Formula; Symmetry; Theory; Result
tetragonal ordered Mg₀.₅Zn₀.₅Ag; I4̄m2; DFT (r2SCAN); "interband ε_2 at 0.5 eV 37; interband ε_2 at 0.75 eV 59; interband ε_2 at 1 eV 55; interband ε_2 at 1.25 eV 30; interband ε_2 at 1.5 eV 20; interband ε_2 at 2 eV 14"
tetragonal Er1 Fe2 Si2; I4/mmm; DFT (r2SCAN); "interband ε_2 at 3 eV 11; interband ε_2 at 5 eV 8.1"